We ran EAM (force field) on ordered W0.5Mo0.5 (space group Imma) (+1.2% uniaxial strain along [010]) and found that its strain-induced change in total energy is 2.519 meV atom⁻¹ and its stress along the uniaxial loading direction (positive for tension) is 4.246 GPa. When MoReS3Se (space group Pmm2) is calculated with rev-vdW-DF2, the E_f is -0.64 eV atom⁻¹.